Compound	Symmetry	System	Functional	Remark	Lowest principal value of the elastic dipole difference, saddle point minus orientation-averaged ground state (positive = expansive) [eV]	Middle principal value of the elastic dipole difference between the transition state and the orientational average of the ground state, positive for expansion [eV]	max. principal value of the migration dipole tensor, transition state minus orientational average of the ground state (> 0 for expansion) [eV]
monoclinic HfO2	No. 14	interstitial carbon (C_i) diffusion, path: the lowest for long-range travel along one line, charge +4	DFT (PBEsol)	a rival form or path lies close; not checked against measurements	-19.0	-7.5	10.1
4H-SiC	P63mc	Pd migration by the interstitial mechanism, path: the lowest for long-range travel within one plane, charge 0	DFT (r2SCAN)	a rival form or path lies close; not checked against measurements	-10.6	6.1	15.2